Relaxed structures from a DFT study of the step O-H* + HfCp2Cl2 → O-Hf(C5H5)2Cl* + HCl on α-cristobalite SiO2(101) with 4.9 single silanols per nm²

They can include metastable forms, forms that only their symmetry keeps from distorting, and reference structures, such as a clean host or a free molecule. Many lattices were held, and may come from another functional. Learned potentials proposed many of the starting structures, and made any amorphous part.

A slab (10 C, 1 Cl, 25 H, 1 Hf, 64 O and 32 Si atoms), relaxed in r2SCAN+rVV10 with the first 40 atoms held:
133
Lattice="12.8567 0 0 -2.0524 12.6918 0 0 0 23" pbc="T T F"
H 7.08 2.814 4.75
H 3.353 5.987 4.75
H -0.375 9.16 4.75
H 8.755 12.333 4.75
H 1.73 0.184 5.224
H 10.859 3.357 5.224
H 7.132 6.53 5.224
H 3.405 9.703 5.224
O 5.86 1.102 6.082
Si 6.589 2.542 6.105
O 2.133 4.275 6.082
Si 2.862 5.715 6.105
O 11.262 7.448 6.082
Si -0.866 8.888 6.105
O 7.535 10.621 6.082
Si 8.264 12.061 6.105
O 9.266 0.518 6.524
O 5.539 3.691 6.524
O 1.812 6.864 6.524
O 10.942 10.037 6.524
Si 2.254 0.294 6.593
O 0 2.816 6.648
Si 11.383 3.467 6.593
O 9.129 5.989 6.648
Si 7.656 6.64 6.593
O 5.402 9.162 6.648
Si 3.929 9.813 6.593
O 1.675 12.335 6.648
O 2.383 1.84 7.04
O 11.512 5.013 7.04
O 7.785 8.186 7.04
O 4.058 11.358 7.04
Si 5.232 0.017 7.095
Si 1.505 3.19 7.095
Si 10.634 6.363 7.095
Si 6.907 9.536 7.095
O 7.806 2.577 7.164
O 4.078 5.75 7.164
O 0.351 8.923 7.164
O 9.48 12.096 7.164
Si 9.101 1.718 7.596
O 10.41 2.668 7.618
Si 5.38 4.895 7.603
O 6.682 5.85 7.615
Si 1.647 8.063 7.598
O 2.952 9.018 7.618
Si 10.779 11.241 7.597
O -0.771 12.192 7.618
O 5.232 0.598 8.607
O 1.566 3.817 8.582
O 10.663 7.01 8.574
O 6.973 10.177 8.572
O 8.858 1.131 9.078
O 5.209 4.338 9.108
O 1.424 7.461 9.081
O 10.57 10.681 9.097
O 0.175 2.124 10.006
Si 0.948 3.547 10.044
O 9.321 5.296 10.017
Si 10.057 6.736 10.043
O 5.506 8.516 9.968
Si 6.33 9.909 10.02
Si 4.665 0.397 10.107
O 1.827 11.681 10.218
O -0.097 4.73 10.389
O 9.018 7.91 10.427
O 5.324 11.119 10.37
O 3.674 1.62 10.46
O 10.918 0.641 10.641
Si 9.446 1.306 10.573
Si 5.746 4.548 10.624
Si 1.981 7.632 10.588
Si -1.742 10.843 10.608
O 3.46 7 10.721
O 7.212 3.903 10.811
O -0.279 10.187 10.754
O 9.595 2.861 10.974
O 5.866 6.112 11.026
O 2.108 9.186 11.001
Si 12.415 1.069 11.06
Si 8.759 4.239 11.116
O 11.255 6.767 11.13
Si 4.973 7.454 11.075
O -1.624 12.395 11.074
O 5.886 0.441 11.172
O 2.101 3.573 11.174
O 7.481 9.88 11.151
Si 1.238 10.54 11.205
Si -0.311 5.875 11.513
Si 5.135 12.236 11.524
O 8.473 0.525 11.599
Si 3.455 2.778 11.577
O 4.713 3.791 11.602
O 0.982 6.849 11.597
Si 8.822 9.063 11.553
O 10.088 10.069 11.589
O 12.464 1.834 12.502
O 8.906 4.856 12.61
O 5.127 8.098 12.561
H 5.016 9.052 12.665
O 1.308 10.98 12.745
H 9.803 5.015 12.931
O -0.653 5.186 12.949
O 4.933 11.418 12.913
O 3.203 2.176 13.057
H -0.32 4.289 13.075
O 8.715 8.462 13.051
H 8.001 7.84 13.221
H 12.411 1.298 13.298
H 1.536 0.473 13.376
H 2.515 8.427 13.398
H 3.914 1.691 13.498
H -1.669 10.715 13.58
H 4.399 11.856 13.598
C -0.648 12.585 14.276
C 2.36 8.781 14.404
C -1.21 11.285 14.377
Hf 1.237 11.017 14.709
H 4.23 9.905 14.823
Cl 4.978 0.111 14.943
H 0.317 8.025 14.88
C 3.258 9.566 15.148
C 1.189 8.591 15.179
C 1.902 0.252 15.547
C -1.053 10.848 15.71
H 2.413 1.174 15.782
H -1.39 9.9 16.102
C 1.401 9.216 16.439
C 2.663 9.837 16.412
C -0.383 11.867 16.434
H 3.103 10.426 17.203
H 0.706 9.232 17.265
H -0.108 11.832 17.479

A slab (10 C, 1 Cl, 25 H, 1 Hf, 64 O and 32 Si atoms), relaxed in rev-vdW-DF2 with the first 40 atoms held:
133
Lattice="12.8567 0 0 -2.0524 12.6918 0 0 0 23" pbc="T T F"
H 7.08 2.814 4.75
H 3.353 5.987 4.75
H -0.375 9.16 4.75
H 8.755 12.333 4.75
H 1.73 0.184 5.224
H 10.859 3.357 5.224
H 7.132 6.53 5.224
H 3.405 9.703 5.224
O 5.86 1.102 6.082
Si 6.589 2.542 6.105
O 2.133 4.275 6.082
Si 2.862 5.715 6.105
O 11.262 7.448 6.082
Si -0.866 8.888 6.105
O 7.535 10.621 6.082
Si 8.264 12.061 6.105
O 9.266 0.518 6.524
O 5.539 3.691 6.524
O 1.812 6.864 6.524
O 10.942 10.037 6.524
Si 2.254 0.294 6.593
O 0 2.816 6.648
Si 11.383 3.467 6.593
O 9.129 5.989 6.648
Si 7.656 6.64 6.593
O 5.402 9.162 6.648
Si 3.929 9.813 6.593
O 1.675 12.335 6.648
O 2.383 1.84 7.04
O 11.512 5.013 7.04
O 7.785 8.186 7.04
O 4.058 11.358 7.04
Si 5.232 0.017 7.095
Si 1.505 3.19 7.095
Si 10.634 6.363 7.095
Si 6.907 9.536 7.095
O 7.806 2.577 7.164
O 4.078 5.75 7.164
O 0.351 8.923 7.164
O 9.48 12.096 7.164
Si 9.102 1.713 7.618
O 10.42 2.668 7.65
Si 5.382 4.89 7.625
O 6.692 5.852 7.646
Si 1.649 8.059 7.621
O 2.961 9.02 7.65
Si 10.78 11.236 7.618
O -0.762 12.192 7.65
O 5.229 0.6 8.622
O 1.572 3.827 8.594
O 10.66 7.021 8.586
O 6.975 10.192 8.581
O 8.842 1.112 9.106
O 5.2 4.32 9.137
O 1.416 7.446 9.112
O 10.55 10.665 9.124
O 0.171 2.113 10.019
O 9.318 5.289 10.047
O 5.5 8.51 9.982
Si 6.315 9.923 10.034
Si 4.654 0.407 10.133
Si 0.937 3.554 10.06
Si 10.044 6.748 10.064
O 1.821 11.676 10.265
O -0.132 4.736 10.394
O 8.983 7.922 10.443
O 5.284 11.132 10.379
O 3.642 1.634 10.473
Si 9.454 1.281 10.607
Si 1.991 7.61 10.628
Si -1.737 10.821 10.641
O 10.927 0.587 10.662
Si 5.758 4.531 10.661
O 7.223 3.852 10.846
O 3.473 6.954 10.759
O -0.275 10.131 10.768
O 9.639 2.845 11.008
Si 12.424 1.052 11.092
O 5.913 6.105 11.061
Si 4.99 7.442 11.111
O 2.146 9.173 11.053
O -1.584 12.382 11.114
O 5.873 0.478 11.219
O 2.08 3.601 11.219
Si 8.774 4.22 11.162
O 11.245 6.805 11.169
O 7.463 9.92 11.189
Si 1.238 10.517 11.254
Si -0.333 5.873 11.548
Si 3.436 2.784 11.619
Si 8.797 9.07 11.595
O 10.089 10.062 11.65
Si 5.114 12.236 11.565
O 8.477 0.512 11.658
O 4.713 3.794 11.662
O 0.985 6.832 11.656
O 12.455 1.832 12.543
O 5.154 8.094 12.609
O 8.913 4.831 12.671
H 5.014 9.056 12.711
O 1.268 10.944 12.812
H 9.821 4.995 12.993
O -0.703 5.162 12.984
O 4.894 11.392 12.951
O 3.175 2.164 13.104
H -0.378 4.248 13.096
O 8.666 8.458 13.102
H 12.424 1.286 13.347
H 7.89 7.899 13.277
H 1.535 0.495 13.494
H 2.506 8.38 13.473
H 3.901 1.685 13.553
H -1.728 10.738 13.62
H 4.356 11.832 13.649
C -1.261 11.282 14.441
C -0.674 12.578 14.382
C 2.324 8.733 14.484
Hf 1.186 10.968 14.785
H 0.264 7.958 14.91
Cl 4.94 0.06 15.024
H 4.193 9.861 14.957
C 1.133 8.531 15.235
C 3.206 9.516 15.259
C 1.871 0.202 15.675
C -1.12 10.8 15.767
H 2.394 1.116 15.946
H -1.483 9.84 16.131
C 1.315 9.147 16.51
C 2.58 9.777 16.515
C -0.441 11.792 16.531
H 0.599 9.148 17.329
H 3.004 10.364 17.329
H -0.176 11.724 17.585

A slab (10 C, 1 Cl, 25 H, 1 Hf, 64 O and 32 Si atoms), relaxed in PBEsol with the first 40 atoms held:
133
Lattice="12.8567 0 0 -2.0524 12.6918 0 0 0 23" pbc="T T F"
H 7.08 2.814 4.75
H 3.353 5.987 4.75
H -0.375 9.16 4.75
H 8.755 12.333 4.75
H 1.73 0.184 5.224
H 10.859 3.357 5.224
H 7.132 6.53 5.224
H 3.405 9.703 5.224
O 5.86 1.102 6.082
Si 6.589 2.542 6.105
O 2.133 4.275 6.082
Si 2.862 5.715 6.105
O 11.262 7.448 6.082
Si -0.866 8.888 6.105
O 7.535 10.621 6.082
Si 8.264 12.061 6.105
O 9.266 0.518 6.524
O 5.539 3.691 6.524
O 1.812 6.864 6.524
O 10.942 10.037 6.524
Si 2.254 0.294 6.593
O 0 2.816 6.648
Si 11.383 3.467 6.593
O 9.129 5.989 6.648
Si 7.656 6.64 6.593
O 5.402 9.162 6.648
Si 3.929 9.813 6.593
O 1.675 12.335 6.648
O 2.383 1.84 7.04
O 11.512 5.013 7.04
O 7.785 8.186 7.04
O 4.058 11.358 7.04
Si 5.232 0.017 7.095
Si 1.505 3.19 7.095
Si 10.634 6.363 7.095
Si 6.907 9.536 7.095
O 7.806 2.577 7.164
O 4.078 5.75 7.164
O 0.351 8.923 7.164
O 9.48 12.096 7.164
Si 9.104 1.716 7.612
O 10.417 2.67 7.638
Si 5.384 4.894 7.62
O 6.69 5.854 7.634
Si 1.649 8.062 7.616
O 2.959 9.019 7.638
Si 10.781 11.24 7.612
O -0.763 12.192 7.639
O 5.221 0.576 8.625
O 1.579 3.815 8.592
O 10.661 7.012 8.584
O 6.969 10.177 8.584
O 8.859 1.131 9.105
O 5.227 4.349 9.142
O 1.419 7.475 9.116
O 10.558 10.695 9.126
O 0.179 2.112 10.021
O 9.308 5.301 10.045
O 5.486 8.524 9.997
Si 6.325 9.917 10.044
Si 4.672 0.401 10.144
Si 0.951 3.543 10.058
Si 10.054 6.743 10.062
O 1.84 11.68 10.32
O -0.114 4.724 10.382
O 9.015 7.928 10.444
O 5.316 11.135 10.399
O 3.674 1.636 10.477
Si 9.454 1.309 10.608
Si 1.969 7.623 10.639
Si -1.746 10.852 10.646
O 10.929 0.634 10.682
Si 5.753 4.569 10.673
O 3.454 6.985 10.77
O -0.284 10.173 10.778
O 7.217 3.914 10.902
O 9.614 2.868 11.013
Si 12.426 1.078 11.111
O 5.878 6.136 11.091
Si 4.963 7.474 11.131
O 2.099 9.174 11.1
O -1.603 12.401 11.14
O 5.905 0.488 11.203
O 2.094 3.588 11.21
Si 8.777 4.253 11.18
O 11.256 6.785 11.156
O 7.475 9.897 11.189
Si 1.219 10.532 11.291
Si -0.33 5.85 11.534
Si 3.454 2.787 11.612
Si 8.818 9.069 11.594
O 10.087 10.085 11.648
Si 5.137 12.249 11.569
O 8.492 0.528 11.656
O 4.709 3.814 11.654
O 0.977 6.814 11.651
O 12.473 1.86 12.555
O 5.108 8.133 12.62
O 8.982 4.867 12.676
H 5.008 9.103 12.704
O 1.231 10.954 12.848
H 9.913 5.005 12.949
H -0.433 4.186 13.022
O -0.717 5.119 12.953
O 4.903 11.437 12.967
O 3.196 2.178 13.097
O 8.706 8.462 13.098
H 7.985 7.829 13.255
H 12.598 1.312 13.352
H 3.912 1.676 13.544
H 1.622 0.65 13.571
H 2.483 8.449 13.557
H -1.705 10.915 13.61
H 4.323 11.887 13.63
C 1.43 0.014 14.439
C -1.237 11.426 14.455
C 2.323 8.833 14.564
Hf 1.187 11.051 14.809
Cl 4.936 0.143 14.938
H 4.191 9.993 14.946
H 0.279 8.061 15.066
C 1.154 8.65 15.349
C 3.214 9.649 15.287
C 1.922 0.278 15.743
C -1.109 10.898 15.762
H 2.466 1.174 16.045
H -1.49 9.931 16.094
C 2.616 9.952 16.545
C 1.359 9.314 16.593
C -0.42 11.853 16.56
H 3.055 10.574 17.327
H 0.657 9.341 17.426
H -0.165 11.747 17.616
